[PBEsol on HSE06 geometries] hexagonal gallium mononitride, antisite N on the Ga sublattice, charge -2, spin 1, about C1 symmetry, nucleus: Ga with 4 N at 1.93 to 1.96 Å, 5.55 Å from the atom with the most spin (remark: the state is in doubt; the ground state is unsure; the isotropic part lacks core polarization): Fermi contact term for ⁶⁹Ga = 13.5 MHz, b(⁶⁹Ga) (axial hf term, A∥ = a + 2b) = 0.70 MHz